First-principles data

gaseous SiCl3(hfac), hfac: hexafluoroacetylacetonato; PBE0-D3(BJ); shortest Si-Cl distance, centre to ligand 2.006 Å; upper end of the range of central Si to ligand Cl distances 2.021 Å; shortest Si-O distance, centre to ligand 1.643 Å; upper end of the range of central Si to ligand O distances 3.121 Å; IAO atomic charge at the Si centre 1.31 e; Bader charge of the central Si atom 3.06 e
gaseous SiCl3(OMe)⁻, doublet, anion of: trichloro(methoxy)silane; ωB97X-D3(BJ); length of the shortest bond between central Si and ligand Cl 2.134 Å; longest center-to-ligand Si–Cl distance 2.291 Å; d(Si–O) 1.659 Å; minimum bond angle θ(Cl–Si–Cl) 97 °; maximum bond angle θ(Cl-Si-Cl) 157 °; minimum bond angle θ(Cl–Si–O) 94 °